pyrite-type MgTe2 in Pa-3 | r2SCAN meta-GGA | high-frequency dielectric constant ε∞ (r2SCAN): 8.78